DFT results

Q: What does r²SCAN on r²SCAN+rVV10 geometries give for a surface Hf atom (bonded to 6 O, and to O of the adsorbate; 1.9 Å below the adsorbate-free surface's top heavy atom) beside reacted acetylacetone (enol) (split into C5H7O2 (on Hf) and H (on O)) on hydroxylated monoclinic HfO2(-111), with 2.3 terminal OH, 2.3 bridging OH and 2.3 H2O per nm² (coverage 0.76 per nm²) (remark: other products may be lower)?
A: The Bader charge of Hf (ground state) is 2.68 e and the Bader charge of Hf (with the core hole, counting its charge) is 2.83 e.